First-principles data

crystal  symmetry  system  method  remark  principal ⁶⁹Ga hyperfine value (smallest in size) [MHz]  principal ⁶⁹Ga hyperfine value (middle in size) [MHz]  principal ⁶⁹Ga hyperfine value (largest in size) [MHz]
wurtzite GaN  P63mc  S on N's site next to a vacancy of Ga, charge 0, spin 1, about C1 symmetry, nucleus: Ga with 4 N at 1.93 to 1.96 Å, 1.93 Å from the atom with the most spin, the lower in isotropic coupling's size of 2 such  hybrid DFT (HSE06)  the isotropic part lacks core polarization  -48.7  -50.5  -51.0
GaAs  -  arsenic vacancy defect complexed with zinc on the gallium site, charge -1, spin 1/2, about Cs symmetry, nucleus: Ga with 4 As at 2.45 to 2.46 Å, 4.15 Å from the atom with the most spin  hybrid DFT (HSE06)  this charge is never the stable one; the isotropic part lacks core polarization  114  115  131
β-Ga2O3  C2/m  Mg on Ga's site next to S on O's site, charge 0, spin 1/2, on the O site with 3 Ga at a mean 1.91 Å and the Ga site with 6 O at a mean 2.00 Å, about C1 symmetry, nucleus: Ga with 4 O at 1.82 to 1.88 Å, 2.89 Å from the atom with the most spin  hybrid DFT (HSE06)  this charge is never the stable one; the isotropic part lacks core polarization  -35.3  -36.1  -38.5
InGaZnO4  No. 10  antisite zinc on the gallium sublattice complexed with tungsten on the indium site, Ga and Zn ordered in rows, charge 0, spin 1, on the In site with 6 O at a mean 2.19 Å, about Cs symmetry, nucleus: Ga with 5 O at 1.86 to 2.16 Å, 3.6 Å from the atom with the most spin  hybrid DFT (HSE06)  sensitive to the k-mesh; rough, as it's sensitive to the k-mesh; the isotropic part lacks core polarization  11.6  11.6  13.5
GaP  -  technetium on the gallium site, charge -1, spin 1/2, about C3v symmetry, nucleus: Ga with 4 P at 2.34 to 2.37 Å, 3.93 Å from the atom with the most spin, mean of 3 alike  hybrid DFT (HSE06)  the isotropic part lacks core polarization  234  237  257
α-Al2O3  R-3c  Ga on Al's site next to Mg on Al's site, charge 0, spin 1/2, about C1 symmetry, nucleus: Ga with 5 O at 1.84 to 2.08 Å, part of the defect, 2.33 Å from the atom with the most spin  hybrid DFT (HSE06)  the isotropic part lacks core polarization  -61.1  -66.8  -67.1